harmonic transition-state theory on r2SCAN+rVV10//rev-vdW-DF2 predicts that the reaction MoCp(CO)2(NO)* → MoCp(CO)(NO)* + CO* on Mo(110) precovered with 11.4 H per nm² (surface cell area 1.75 nm²) (remark: the same calculation in rev-vdW-DF2 missed its lab check on clean surfaces' barriers; the barrier may be too high, as the path starts above the reactants' lowest state; may be too fast, as any rise to the separated fragments isn't counted) has a log10(reaction probability per collision from the gas) at 300 °C, site blocking by the layer ignored of 0.0.

harmonic transition-state theory on rev-vdW-DF2 predicts that the reaction HCl* → Cl* + H* on Rh(111) precovered with 7.9 CO per nm² (1.01 nm² cell) (remark: this method missed its lab check on clean surfaces' barriers; any barrier to entering the layer is left out) has a log10(reaction probability per collision from the gas) at 300 °C, site blocking by the layer ignored of -1.3.

harmonic transition-state theory on RPBE//rev-vdW-DF2 gives the reaction Ru(EtCp)(dmpd)* → Ru(cyclo[C(CHCH3)CHCHCHCH])(dmpd)* + H* on Ru(0001) precovered with 5.0 O per nm² (1.59 nm² cell, dmpd: 2,4-dimethylpentadienyl) (remark: the barrier may be too high, as the path starts above the reactants' lowest state; any barrier to entering the layer is left out; may be too fast, as any rise to the separated fragments isn't counted) a log10(reaction probability per collision from the gas) at 300 °C, site blocking by the layer ignored of -18.1.

harmonic transition-state theory on optB88-vdW//rev-vdW-DF2 gives the reaction O2* → 2 O* on Ir(111) precovered with 3.1 acac per nm² (1.61 nm² cell, acac: acetylacetonate) (remark: the same calculation in rev-vdW-DF2 missed its lab check on clean surfaces' barriers; the layer has a lower arrangement that the search missed; the barrier may be far too high, as the path may not begin at the reactant's lowest pose; counts from the reactant's rearranged layer; the top may be too high, as its layer is in a higher form than the reactant's; the search may have missed a lower arrangement of the layer; any barrier to entering the layer is left out) a log10(reaction probability per collision from the gas) at 300 °C, site blocking by the layer ignored of 0.0.